Calculated properties

RhNb [#10], pressure: 6 GPa by r2SCAN -> minimum optical phonon frequency ω$_{min}$ at the Γ point (imaginary modes negative) 80.81 cm-1
GaAl$_2$InBAs$_5$ [#8], +2% isotropic strain within the (001) plane by MACE-MPA-0 (machine-learned potential) -> minimum optical phonon frequency ω$_{min}$ at the Γ point (imaginary modes negative) 53.49 cm-1
Ni$_5$Sc [#216] by HSE06 -> minimum optical phonon frequency ω$_{min}$ at the Γ point (imaginary modes negative) 121.5 cm-1
HfSn2Se6 [C2/m], on the lattice of TiSn2Se6 by r2SCAN+rVV10 -> minimum optical phonon frequency ω$_{min}$ at the Γ point (imaginary modes negative) 28.65 cm-1
Pb2CdSn2S5 [R-3m], +0.75% biaxial strain in the (0001) plane by PET-MAD-S 1.6 (machine-learned potential) -> minimum optical phonon frequency ω$_{min}$ at the Γ point (imaginary modes negative) 18.42 cm-1
BSiPN$_4$ [#146] by MACE-MPA-0 (machine-learned potential) -> minimum optical phonon frequency ω$_{min}$ at the Γ point (imaginary modes negative) 148.1 cm-1
In$_3$AgAs$_2$S$_2$ [#115], pressure: 1.5 GPa by optPBE-vdW -> minimum optical phonon frequency ω$_{min}$ at the Γ point (imaginary modes negative) 28.75 cm-1
calcium disulfide [#140] by PBEsol -> minimum optical phonon frequency ω$_{min}$ at the Γ point (imaginary modes negative) 86.07 cm-1, average ε$_∞$ 6.574, isotropic average of the lattice thermal conductivity tensor at 300 K 6.305 W/(m K), lattice thermal conductivity κ$_⊥$ (normal to c) at 300 K 6.903 W/(m K), lattice contribution to the c-axis thermal conductivity at 300 K 5.110 W/(m K), average κ$_L$ at 300 K (isotopically pure) 6.410 W/(m K)